First-principles data

PBEsol gives TaNbZnNi (P4mm) an incompressibility of 182 GPa. SOGGA11 gives Na2RhO2F (P-3m1) an incompressibility of 86 GPa. PET-OMAD-S (machine-learned potential) predicts that Au6Sb3Te2Se (Cm) has an incompressibility of 85 GPa. MACE-MPA-0 (machine-learned potential) gives PtAu2In (P4/mmm) an incompressibility of 140 GPa. PET-OMAD-S (machine-learned potential) gives CaZr2Ir2 (I4/mmm) an incompressibility of 123 GPa. PBEsol predicts that In3PAsSb (P3m1) has an incompressibility of 53 GPa. PBEsol gives Ti2MoCu (P4/mmm) an incompressibility of 157 GPa. HSE06 predicts that CoNi2RhAl4 (Pmmm) has an incompressibility of 187 GPa. PBEsol predicts that ScTiZn (P4/nmm) has an incompressibility of 91 GPa. PET-OMat-S+D3(BJ) (machine-learned potential) gives CdGePSb (I2_12_12_1) an incompressibility of 53 GPa. SG4 predicts that Sr3CaS2O2 (P4/mmm) has an incompressibility of 65 GPa. PET-OMAD-S (machine-learned potential) gives Ba2CaWO6 (I4/m) an incompressibility of 117 GPa. PET-OMat-S (machine-learned potential) gives CaZn3Ge (P4mm) an incompressibility of 58 GPa. r²SCAN gives Na2MoO2Te2 (C2/c) an incompressibility of 14 GPa. PET-OMat-S (machine-learned potential) gives Ca2CuPt3 (R-3m) an incompressibility of 113 GPa. PET-MAD-S 1.6 (machine-learned potential) predicts that ordered RbAl0.5Ga0.5Si0.5Ge0.5 (Cm) has an incompressibility of 33 GPa.